Calculated properties

With r2SCAN meta-GGA, we obtain for BaSrGaGe (Amm2) an optical reflectivity R at 450 nm of 40 %, an optical reflectivity R at 550 nm of 42 %, an optical reflectivity R at 633 nm of 42 % and an optical reflectivity R at 650 nm of 42 %.
Calculations on AsLa5Ni2 (I4/mcm) with r2SCAN meta-GGA yield a 4s orbital population per As atom (occupied states) of 1.5, a DOS-weighted average of E − EF over occupied As 4s states of -10.79 eV, a 4p orbital population per As atom (occupied states) of 3.8 and a DOS-weighted average of E − EF over occupied As 4p states of -2.91 eV.